bare Ge(100), with buckled dimers (p(2×2)), SiCl4 adsorbed, 1.28 nm² cell / r2SCAN+rVV10 / molecular adsorption energy (negative if bound): -0.44 eV
amorphous SiO2 with 4.1 OH/nm², Si2Cl6 adsorbed on a full inhibitor layer of (dimethylamino)trimethylsilane (bound by SiMe3(NMe2) + H* → SiC3H9* + C2H7N; 2.8 per nm²), less one molecule per cell,, in-plane cell area 1.45 nm² / r2SCAN+rVV10 (remark: not checked against measurements; one patch of a glass that a learned potential made; the slab has a lower form) / molecular adsorption energy (negative if bound): -0.57 eV
clean Mo(110) surface, H2 adsorbed on a full inhibitor layer of (dimethylamino)trimethylsilane (bound by SiMe3(NMe2) → SiC5H14N* + ½ H2; 2.0 per nm²), in-plane cell area 1.54 nm² / optB88-vdW//r2SCAN+rVV10 (remark: r2SCAN+rVV10 missed its lab check on layers' densities and losses) / molecular adsorption energy (negative if bound): -0.05 eV
bare W(110), (cyclopentadienyl)tris(dimethylamido)hafnium adsorbed on a full inhibitor layer of N,N-dimethylaniline (bound by PhNMe2 → C8H10N* + ½ H2; 2.0 per nm²), 1.48 nm² cell / r2SCAN+rVV10 (remark: not checked against measurements) / molecular adsorption energy (negative if bound): -0.94 eV
NH2/NH-terminated amorphous Si3N4 (4.3 NH2/nm², 4.3 NH/nm²), tetrakis(ethylmethylamido)hafnium adsorbed on a full inhibitor layer of acetic acid (bound by AcOH + NH2* → C2H3O2* + NH3; 4.3 per nm²), less one molecule per cell,, in-plane cell area 1.16 nm² / ωB97M-V//r2SCAN+rVV10 (remark: not checked against measurements; crowded by its periodic images; one patch of a glass that a learned potential made; the slab has a lower form) / molecular adsorption energy (negative if bound): -1.33 eV
amorphous HfO2 with 6.7 OH/nm², TiCl4 adsorbed, in-plane cell area 1.19 nm² / optB88-vdW//r2SCAN+rVV10 (remark: not checked against measurements; includes a surface proton's move; one patch of a glass that a learned potential made; the adsorbed molecule has a nearly broken bond) / molecular adsorption energy (negative if bound): -1.94 eV
bare C54 TiSi2(001) surface, MoCl5 adsorbed on a full inhibitor layer of pyridine (bound by pyridine → C5H4N* + H*; 3.8 per nm²), less one molecule per cell,, in-plane cell area 1.57 nm² / rev-vdW-DF2//r2SCAN+rVV10 (remark: not checked against measurements; includes a rearrangement of the surface; the slab has a lower form) / molecular adsorption energy (negative if bound): -4.05 eV
clean Cu(111) surface, tricarbonyl(trimethylenemethane)ruthenium adsorbed on a full inhibitor layer of diethyl sulfide (bound by Et2S → C4H9S* + ½ H2; 2.7 per nm²), less one molecule per cell,, in-plane cell area 1.48 nm² / optB88-vdW//r2SCAN+rVV10 (remark: not checked against measurements; the inhibitors move aside, over an unknown barrier) / molecular adsorption energy (negative if bound): -0.27 eV
amorphous TiO2 with 4.1 OH per nm², H2 adsorbed on a full inhibitor layer of ethanol (bound by EtOH + OH* → C2H5O* + H2O; 4.1 per nm²), 1.46 nm² cell / optB88-vdW//r2SCAN+rVV10 (remark: r2SCAN+rVV10 missed its lab check on layers' densities and losses; one patch of a glass that a learned potential made) / molecular adsorption energy (negative if bound): -0.11 eV
amorphous Al2O3 with 7.2 OH/nm², MoCl5 adsorbed on a full inhibitor layer of bis(dimethylamino)dimethylsilane (bound by SiMe2(NMe2)2 + H* → SiC4H12N* + C2H7N; 1.8 per nm²), in-plane cell area 1.11 nm² / r2SCAN+rVV10 (remark: not checked against measurements; it binds more strongly between the inhibitors; one patch of a glass that a learned potential made; the slab has a lower form) / molecular adsorption energy (negative if bound): -0.68 eV
clean Ru(0001) surface, HfCl4 adsorbed on a full inhibitor layer of methanethiol (bound by MeSH → CH3S* + ½ H2; 6.3 per nm²), less one molecule per cell,, in-plane cell area 1.57 nm² / r2SCAN+rVV10 (remark: not checked against measurements) / molecular adsorption energy (negative if bound): -1.91 eV
clean TiN(100) surface, bis(ethylcyclopentadienyl)ruthenium adsorbed on a full inhibitor layer of aniline (bound by aniline → C6H6N* + ½ H2; 4.5 per nm²), less one molecule per cell,, in-plane cell area 1.78 nm² / rev-vdW-DF2//r2SCAN+rVV10 (remark: not checked against measurements; its electronic state is in doubt) / molecular adsorption energy (negative if bound): -0.75 eV
clean NiAl(110) surface, HfCl4 adsorbed, in-plane cell area 0.92 nm² / optB88-vdW//r2SCAN+rVV10 (remark: not checked against measurements) / molecular adsorption energy (negative if bound): -1.43 eV
amorphous InGaZnO4 with 6.9 OH/nm², tricarbonyl(trimethylenemethane)ruthenium adsorbed on a full inhibitor layer of butanethiol (bound by BuSH + OH* → C4H9S* + H2O; 5.2 per nm²), less one molecule per cell,, in-plane cell area 1.16 nm² / r2SCAN+rVV10 (remark: not checked against measurements; one patch of a glass that a learned potential made; the slab has a lower form) / molecular adsorption energy (negative if bound): -0.49 eV
Si(100)-(2×1), with one Cl on each dimer atom, PCl3 adsorbed, 1.18 nm² cell / rev-vdW-DF2//r2SCAN+rVV10 (remark: not checked against measurements) / molecular adsorption energy (negative if bound): -0.27 eV
clean Pt(111) surface, butylphosphonic acid adsorbed, in-plane cell area 1.07 nm² / r2SCAN+rVV10 (remark: its electronic state is in doubt) / molecular adsorption energy (negative if bound): -1.63 eV
H-terminated 4H-SiC(0001) (one H per surface Si atom), bis(ethylcyclopentadienyl)ruthenium adsorbed, in-plane cell area 0.98 nm² / optB88-vdW//r2SCAN+rVV10 (remark: not checked against measurements; crowded by its periodic images; on the hexagonally stacked one of this polytype's two terraces) / molecular adsorption energy (negative if bound): -0.88 eV
amorphous Ta2O5 with 4.7 OH/nm², H2 adsorbed on a full inhibitor layer of acetic acid (bound by AcOH + OH* → C2H3O2* + H2O; 3.9 per nm²), in-plane cell area 1.27 nm² / optB88-vdW//r2SCAN+rVV10 (remark: r2SCAN+rVV10 missed its lab check on layers' densities and losses; one patch of a glass that a learned potential made; the reference surface relaxed to a lower form; the slab has a lower form) / molecular adsorption energy (negative if bound): -0.12 eV
amorphous MoO3, OH coverage 4.1 nm⁻² (native MoOx model), tricarbonyl(trimethylenemethane)ruthenium adsorbed on a full inhibitor layer of acetic acid (bound by AcOH + OH* → C2H3O2* + H2O; 4.1 per nm²), less one molecule per cell,, in-plane cell area 1.46 nm² / rev-vdW-DF2//r2SCAN+rVV10 (remark: not checked against measurements; a structure isn't fully relaxed; one patch of a glass that a learned potential made; the reference layer relaxed to a lower form) / molecular adsorption energy (negative if bound): -0.47 eV
OH-covered Cu2O(100) (5.6 bridging OH per nm²), a model for native Cu oxide, MoCl5 adsorbed on a full inhibitor layer of acetic acid (bound by AcOH + OH* → C2H3O2* + H2O; 5.6 per nm²), less one molecule per cell,, in-plane cell area 1.43 nm² / HSE06-D3(BJ)//r2SCAN+rVV10 (remark: not checked against measurements) / molecular adsorption energy (negative if bound): -1.52 eV
hydroxylated monoclinic ZrO2(-111), with 4.5 bridging OH per nm², H2 adsorbed on a full inhibitor layer of 3-hexyne (bound by hexyne + H* → C6H11*; 3.0 per nm²), 1.33 nm² cell / ωB97M-V//r2SCAN+rVV10 (remark: r2SCAN+rVV10 missed its lab check on layers' densities and losses) / molecular adsorption energy (negative if bound): -0.09 eV